DFT results

Compound  Symmetry  Method  net magnetization [μB per atom]  experiment
NiMnF$_6$  R$\bar{3}$, no. 148  r2SCAN+U  0.62  saturation moment per atom = 0.569 μB (LiSbF6 type, 4.2 K, magnetization vs 1/H)
lanthanum digermanide  Cmcm, no. 63  r²SCAN  0.00  -